DFT results

## KCdIn6 (P4/mmm)
DFT (r2SCAN) results
average Bader volume per K atom: 22.9 Å³
average Bader volume per Cd atom: 24.4 Å³
average Bader volume per In atom: 31.3 Å³

## Cs3Ag3As2 (R-3m)
r2SCAN+rVV10 shifted to the HSE06 gap results
refractive index in the long-wavelength limit: 2.65
ε_inf: 7.01
n at 589 nm: 3.26
long-wavelength birefringence: 0.008
birefringence (λ = 589 nm): 0.078
direct absorption onset at α = 1 μm⁻¹: 2.14 eV

## Ca6LaZn2 (C2/m)
DFT (r2SCAN) results
DOS at EF: 0.89 per eV per atom

## TlAuThTe3 (Cmcm)
r2SCAN+rVV10 shifted to the HSE06 gap results
calculated onset–gap separation (E_onset − E_gap): 0.25 eV
direct absorption onset at α = 10 μm⁻¹: 2.25 eV
α_dir(589 nm): 6.2 per μm
ideal solar cell efficiency for a 0.5 μm thick absorber with direct absorption only: 24.7 %

## Ag4Al (I4/m)
DFT (r2SCAN) results
imaginary part of the interband dielectric function at 3 eV: 6.8
imaginary part of the interband dielectric function at 5 eV: 3.5

## Nd4Bi3 (I-43d)
r2SCAN+rVV10 results
remark: 4f levels left out
calculated electronic band gap: 0.0 eV

## Fe2O(CO3)2 (P321)
r2SCAN+U results
splitting between the top valence band and the next same-spin band: 0.00 eV

## K2Hg2HfI6 (C2/m)
r2SCAN+rVV10 results
Hf–I nearest-neighbor distance: 2.85 Å
K–I nearest-neighbor distance: 3.44 Å
Hg–I nearest-neighbor distance: 3.66 Å

## NaMgAlH6 (P42nm)
DFT (r2SCAN) results
Al 3p orbital occupancy per atom: 2.0
occupied Al 3p band center relative to the valence band maximum: -2.89 eV
H 1s orbital occupancy per atom: 1.4
occupied H 1s band center relative to the valence band maximum: -2.15 eV

## GeAsTe3 (P-31m)
r2SCAN+rVV10 results
shear modulus G: 14.5 GPa
Young's modulus (Y): 37.0 GPa
Poisson's ratio: 0.28
ρ_calc: 5.78 g/cm³
bulk modulus of elasticity: 24.1 GPa
universal anisotropic index: 2.9

## Na2HgS2 (Pbca)
DFT (r2SCAN) results
energy spacing of the two uppermost valence bands: 0.00 eV

## FeReBr7 (Pc)
r2SCAN+U+rVV10 results
Fe spin moment magnitude (with SOC): 3.85 μ_B
Re spin moment magnitude (with SOC): 1.71 μ_B
total ms (with SOC): 2.06 μB per formula unit

## C16H16HgN2O8S2 (P-1)
r2SCAN+rVV10 results
energy spacing of the two uppermost valence bands: 0.10 eV

## Ti4C2SbTe (P-6m2)
DFT (r2SCAN) results
imaginary part of the interband dielectric function at 3 eV: 12
imaginary part of the interband dielectric function at 5 eV: 13

## PbC4N6 (Pnma)
hybrid DFT (HSE06) results
calculated lowest direct bandgap: 4.77 eV
calculated fundamental gap including spin–orbit effects: 4.18 eV
calculated Eg^dir (with SOC): 4.18 eV

## AgPdGaO4 (Imma)
DFT (r2SCAN) results
EFG tensor eigenvalue Vzz for Ag: -2.92 ×10²¹ V/m²
Ag quadrupolar asymmetry parameter ηQ: 0.15
EFG tensor eigenvalue Vzz for Ga: -5.38 ×10²¹ V/m²
Ga quadrupolar asymmetry parameter ηQ: 0.70
modulus of the gallium nuclear quadrupole coupling e²Qq/h: 22.3 MHz
position of the highest-frequency peak in the gallium NQR spectrum: 12.0 MHz